Calculated properties

1. hydroxylated (-111) face of monoclinic-phase ZrO$_2$ bearing 4.5 bridging OH groups per square nanometer, surface Zr atom (bonded to 6 O, and to O of the adsorbate; 1.6 Å below the adsorbate-free surface's top heavy atom; one of 2 alike) beside the adsorbed product of the step O-H* + MoO2Cl2 → O-MoO2Cl* + HCl, adsorption density 0.75 nm⁻²: PBEsol ΔSCF on r2SCAN+rVV10 geometries (remark: its lab check passed, but had no case like this; the product may have lower forms; less sure for a transition metal in a compound) ΔBE(Zr 3d5/2) vs. the substrate peak 0.05 eV
2. amorphous SiO$_2$ with a surface OH density of 4.1 nm⁻², Zr atom (bonded to 4 N, and to 2 O of the surface) of intact adsorbed Zr(NMe2)4, adsorption density 0.69 nm⁻²: HSE06 ΔSCF on r2SCAN+rVV10 geometries (remark: not checked against measurements; one small patch, and a learned potential made the glass; the surface is metastable, as it has a lower form; at best metastable, as a reacted form is lower; less sure for a transition metal in a compound) core-level Zr 3d5/2 binding-energy shift (relative to Zr bonded to 4 N in gaseous Zr(NMe2)4) 0.54 eV